Calculations on orthorhombic Mg$_2$ZrCu (Cmcm) with DFT-HSE06 yield a calculated band gap of 0.00 eV.
Calculations on rhombohedral BaPd$_4$O$_8$ (R$\bar{3}$m) (cell parameters taken from BaNi$_4$O$_8$) with DFT-r2SCAN (remark: doubtful: the cells may differ in a second way, such as a distortion that only some of them made, so their differences needn't come from the stated change) yield a density of states within about 0.4 eV of the Fermi level of 0.604 states/eV per atom.
With MS-PBEl, we obtain for monoclinic MoPt$_2$S$_6$ (C2/m) a net moment of 0.22 μB per atom.
Calculations on orthorhombic Zn$_2$HgSSe$_2$ (Cmc2$_1$) with DFT-HSE06 yield a mean electron mass of 0.12 electron masses.
With PBEsol+DMFT, we obtain for cubic Ba$_2$FeTaO$_6$ (Fm$\bar{3}$m) (P4/mmm atomic arrangement with 100% mixed pairs) (remark: not the ground state) a largest lasting moment of a d shell in the paramagnet of 4.715 μB and a largest instantaneous moment of a d shell of 4.742 μB.
With WC, we obtain for tetragonal Ru$_2$NiAl$_3$ (P4/mmm) a density of states within about 0.2 eV of the Fermi level of 0.566 states/eV per atom.
Calculations on cubic Li$_6$PO$_5$I (F$\bar{4}$3m) (+1% (001) biaxial strain) with MS0 yield a volume of 11.3 Å³ per atom.
With DFT-r2SCAN, we obtain for monoclinic Cd$_2$SnO$_4$ (C2/m) a hole mass (harmonic mean over directions) of 1.604 m_e.